First-principles data

The band of the bend of OH bonded to Hf (one mode per cell) at the reacting site before the step O-H* + RuCp2 → O-Ru(C5H5)* + CpH on hydroxylated m-HfO₂(1̄11) (2.3 terminal OH and 2.3 μ-OH per nm²) (1.3 nm² surface cell) was studied in r2SCAN+rVV10 (remark: such values missed their lab check in r2SCAN+rVV10), where its harmonic wavenumber equals 691 cm-1.